Task: estimate the PET-OMat-S+D3(BJ) (machine-learned potential) result for In3Al2P2As3 (space group No. 160) (+1% biaxial strain parallel to (0001), zero out-of-plane strain).
Answer: E_strained − E_unstrained 2.340 meV atom⁻¹ and direction-averaged in-plane stress σip (positive for tension) 1.481 GPa

Q: What does HSE give for Ga2Al2AsSb3 (space group P3m1) (+2% biaxial strain in the (11-20) plane)?
A: The E_strained − E_unstrained is 8.412 meV atom⁻¹ and the direction-averaged in-plane stress σip (positive for tension) is 2.381 GPa.

Q: What does r²SCAN+D3(BJ) give for CdZn2HgSeTe3 (space group No. 8) (biaxially strained by +1% in the (001) plane)?
A: The E_strained − E_unstrained is 0.937 meV atom⁻¹ and the direction-averaged in-plane stress σip (positive for tension) is 0.502 GPa.

Q: What does SG4 give for Cd2Hg2SeS2Te (space group No. 6) (uniaxial strain ∥ [010]: +2%)?
A: The E_strained − E_unstrained is 1.377 meV atom⁻¹ and the applied uniaxial stress (σ > 0 for tension) is 0.819 GPa.

Task: estimate the TM result for rock-salt InN (space group No. 225) (uniaxial strain ∥ [111]: -1%).
Answer: E_strained − E_unstrained 1.318 meV atom⁻¹ and applied uniaxial stress (σ > 0 for tension) -3.030 GPa

Q: What does WC give for face-centered cubic Au (uniaxial strain ∥ [001]: -1.5%) (remark: doubtful: the k-mesh, or the interpolation on it, may be too coarse)?
A: The E_strained − E_unstrained is -0.128 meV atom⁻¹ and the applied uniaxial stress (σ > 0 for tension) is -0.248 GPa.

Task: estimate the MS2 result for Hg4Se3S (space group No. 38) (uniaxial strain ∥ [010]: -4.5%).
Answer: E_strained − E_unstrained 6.205 meV atom⁻¹ and applied uniaxial stress (σ > 0 for tension) -1.345 GPa

Q: What does r²SCAN give for zinc-blende SiGe ([001]–[110] shear strain: +1.2%)?
A: The E_strained − E_unstrained is 0.754 meV atom⁻¹ and the shear component of the stress tensor is 0.935 GPa.

Q: What does PET-OMat-S (machine-learned potential) give for delta′-NbN (+1% biaxial strain parallel to (11-20), zero out-of-plane strain)?
A: The E_strained − E_unstrained is 5.125 meV atom⁻¹ and the direction-averaged in-plane stress σip (positive for tension) is 7.366 GPa.

Task: estimate the HSE result for Au3In (space group Pmmn) (-3% uniaxial strain along [001]) (remark: doubtful).
Answer: E_strained − E_unstrained 3.754 meV atom⁻¹

Q: What does LDA give for monoclinic AlNbO4 (biaxially strained by -2% in the (001) plane)?
A: The E_strained − E_unstrained is 12.25 meV atom⁻¹ and the direction-averaged in-plane stress σip (positive for tension) is -8.716 GPa.

Q: What does PET-OMat-S (machine-learned potential) give for Si2GeSn (space group P3m1) (-2% biaxial strain in the (10-10) plane)?
A: The E_strained − E_unstrained is 8.468 meV atom⁻¹ and the direction-averaged in-plane stress σip (positive for tension) is -2.752 GPa.

Q: What does GFN1-xTB (tight binding) give for hexagonal GaN (uniaxial strain ∥ [1-100]: +2.4%)?
A: The E_strained − E_unstrained is 3.353 meV atom⁻¹ and the applied uniaxial stress (σ > 0 for tension) is 3.454 GPa.

Q: What does rVV10 give for ZrTiTe4 (space group No. 10) ([010]–[100] shear strain: +3.6%)?
A: The E_strained − E_unstrained is 1.905 meV atom⁻¹ and the shear component of the stress tensor is 0.567 GPa.

Q: What does WC give for In4P2AsSb (space group No. 156) (biaxially strained by -1% in the (0001) plane)?
A: The E_strained − E_unstrained is 2.563 meV atom⁻¹ and the direction-averaged in-plane stress σip (positive for tension) is -1.219 GPa.

Q: What does r²SCAN give for TiSi2C3 (space group No. 186) (uniaxial strain ∥ [0001]: +2%)?
A: The E_strained − E_unstrained is 5.595 meV atom⁻¹ and the applied uniaxial stress (σ > 0 for tension) is 8.036 GPa.

Q: What does GGA-PBEsol give for MgZrN2 (space group I41/amd) (-3% biaxial strain in the (001) plane)?
A: The E_strained − E_unstrained is 31.42 meV atom⁻¹ and the direction-averaged in-plane stress σip (positive for tension) is -15.55 GPa.

Task: estimate the GGA-PBEsol result for In3GaPSb3 (space group No. 6) ([001]–[010] shear strain: +1.5%).
Answer: E_strained − E_unstrained 0.531 meV atom⁻¹ and shear component of the stress tensor 0.375 GPa

Q: What does GGA-PBEsol give for Ga3Al2N4P (space group Cm) (-2% biaxial strain in the (010) plane)?
A: The E_strained − E_unstrained is 10.92 meV atom⁻¹ and the direction-averaged in-plane stress σip (positive for tension) is -7.170 GPa.

Q: What does r²SCAN give for Ta3Pd2 (space group No. 139) (biaxially strained by +1% in the (001) plane) (remark: doubtful)?
A: The E_strained − E_unstrained is 2.918 meV atom⁻¹.

Q: What does PET-OMAD-S+D3(BJ) (machine-learned potential) give for Cu2CdSnSe3Te (space group No. 8) (biaxially strained by -1.5% in the (010) plane)?
A: The E_strained − E_unstrained is 3.252 meV atom⁻¹ and the direction-averaged in-plane stress σip (positive for tension) is -1.448 GPa.

Q: What does r²SCAN give for Cu4SnSiS6 (space group No. 8) (-3.6% biaxial strain parallel to (001), zero out-of-plane strain)?
A: The E_strained − E_unstrained is 29.76 meV atom⁻¹ and the direction-averaged in-plane stress σip (positive for tension) is -7.653 GPa.

Q: What does r²SCAN give for WZ InP (uniaxial strain ∥ [1-100]: +0.5%)?
A: The E_strained − E_unstrained is 0.193 meV atom⁻¹ and the applied uniaxial stress (σ > 0 for tension) is 0.482 GPa.

Q: What does Stillinger-Weber (force field) give for Cd3Zn2Se2Te3 (space group R3m) (-1.5% biaxial strain in the (0001) plane)?
A: The E_strained − E_unstrained is 3.824 meV atom⁻¹ and the direction-averaged in-plane stress σip (positive for tension) is -1.406 GPa.